compound  system  theory  remark  nuclear quadrupole coupling constant C_Q of ²H [MHz]  quadrupole asymmetry parameter η
a-In–Ga–Zn–O with cation ratio In:Ga:Zn = 3:2:1  H atom (of a hydroxyl; nearest O at 0.995 and 1.76 Å; its O has Ga at 1.86 Å (which has 4 O), In at 2.19 Å (6 O)) at interstitial H (charge +1; as a hydroxyl; nearest metals Ga at 2.5 Å, In at 2.7 Å, Zn at 2.8 Å, Ga at 3.1 Å and In at 3.1 Å)  r²SCAN  such values missed their lab check, which had only other elements; a learned potential made the glass; includes a lasting rearrangement of the glass  0.209  0.07